First-principles data

Q: What does optB86b-vdW on r2SCAN geometries give for Al substituting for Si (AlSi) in NiSi2 in Fm-3m (rich limits from the elemental reference phases or the onset of spontaneous vacancy formation, neglecting secondary compound phases) (remark: not checked against measurements)?
A: The heat of solution of bulk aluminum at the Ni-rich limit is -1.29 eV and the heat of solution of bulk aluminum at the Si-rich limit is -0.79 eV.

Task: estimate the r²SCAN result for Sb on Sc's site in Al3Sc in Pm-3m (rich limits set by the pure elements or spontaneous vacancies, ignoring other compounds) (remark: not checked against measurements).
Answer: heat of solution of bulk antimony at the Al-rich limit 2.48 eV and heat of solution of bulk antimony at the Sc-rich limit 4.44 eV

Q: What does r2SCAN+rVV10 on rescaled r2SCAN geometries give for Ar bound to the Al vacancy in Al3Ti in I4/mmm (most stable inequivalent Al site, Ar with 4 Ti + 8 Al neighbours, including the vacancy formation energy, gaseous Ar reference, Al removed to elemental Al) (remark: not checked against measurements)?
A: The energy of solution ΔE_sol (ZPE not included) is 6.15 eV and the solution energy including r2SCAN zero-point energy is 6.18 eV.

Q: What does r²SCAN give for interstitial Sn in TiB2 in P6/mmm (remark: not checked against measurements; may not be converged with the cell's size; it pushes an atom of B off its site)?
A: The heat of solution of Sn from bulk tin is 14.12 eV.

Task: estimate the PBEsol on r2SCAN geometries result for Ga substituting for Al (GaAl) in Al3Ni2 in P-3m1 (most stable of the symmetry-inequivalent sites) (remark: not checked against measurements).
Answer: solution energy of Ga relative to bulk Ga and bulk Al 0.22 eV

Q: What does r2SCAN+rVV10 on rescaled r2SCAN geometries give for interstitial B in MoSi2 in I4/mmm (most stable site, B next to 4 Si and 4 Mo, B taken from α-rhombohedral B) (remark: not checked against measurements)?
A: The energy of solution ΔE_sol (ZPE not included) is 2.08 eV.

Task: estimate the DD-PBE0 on r2SCAN geometries result for an excess Ge atom in non-crystalline Zr2Al2O7 (charge state q = 0, lowest-energy site per supercell, averaged over supercells) (remark: not checked against measurements; a learned potential made the glass).
Answer: solution energy relative to a free germanium atom -0.45 eV

Q: What does PBEsol on r2SCAN geometries give for interstitial Re in Ta4N5 in I4/m (remark: not checked against measurements)?
A: The heat of solution of Re from bulk rhenium is 3.31 eV.

Q: What does HSE06 on r2SCAN geometries give for one additional Rh atom in a low-density amorphous SiO2 network (charge state q = 0, lowest-energy site per supercell, averaged over supercells) (remark: not checked against measurements; the glass is a bond-switching model)?
A: The solution energy relative to a free rhodium atom is -0.97 eV.

Task: estimate the r2SCAN on r2SCAN+rVV10 geometries result for one Ne atom in amorphous InGaZnO4 (at one cell's lowest site, centred 2.09 Å from the nearest atom of the undisturbed glass, closest contact Ne to O 2.42 Å) (remark: not checked against measurements; a learned potential made the glass).
Answer: energy of solution from the gas phase (negative if energetically favourable) 0.62 eV

Task: estimate the PBEsol on r2SCAN geometries result for Sb substituting for Co (SbCo) in CoSi2 in Fm-3m (remark: not checked against measurements).
Answer: solution energy of Sb relative to bulk Sb and bulk Co 4.04 eV

Task: estimate the r2SCAN on r2SCAN+rVV10 geometries result for one Ar atom in amorphous Hf2Si2O5N2 (at one cell's lowest site, centred 2.68 Å from the nearest atom of the undisturbed glass, closest contact Ar to O 2.84 Å) (remark: not checked against measurements; a learned potential made the glass).
Answer: energy of solution from the gas phase (negative if energetically favourable) 0.36 eV